Calculated properties

Sc₄HfN₅ (I4/mmm), (110) slab by r2SCAN => E_surf 1.47 J/m^2
TiRh₄ (I4/m), (211) slab by r2SCAN => E_surf 2.61 J/m^2
Pd₇B₃ (P6₃mc), (303̄1) slab by RPBE => E_surf 1.27 J/m^2
pyrochlore Tl₂Mn₂O₇, (211) slab by r2SCAN => E_surf 1.31 J/m^2